First-principles data

With rev-vdW-DF2, we obtain for the ZnF adsorbate on Pt(111) a closest Zn(ads)–Pt(surf) contact of 2.59 Å and a r(Zn–F) within the adsorbate of 1.76 Å.